formula	system	method	remark	barrier to hop into a neighbouring Ti vacancy [eV]	activation energy of the vacancy hop relative to Ti's own (barrier difference less binding) [eV]
substitutional rhenium on an titanium site in a-Ti$_{47}$N$_{33}$O$_{20}$	mean across local environments, one per site	PBEsol on r2SCAN geometries	not checked against measurements; a learned potential made the glass; the electronic state varies in some hops; sites were chosen for an easy hop of the host's atom	1.81	0.80